amorphous phase of Mo36Si54C10, melt-and-quench structure, atoms held fixed by PBEsol + Kubo-Greenwood (remark: the same calculation in r2SCAN missed its lab check on glasses; glasses richer in Si come out far too low; some light atoms bonded to each other; a learned potential made the glass) → residual electrical resistivity ρ_res 278 μΩ-cm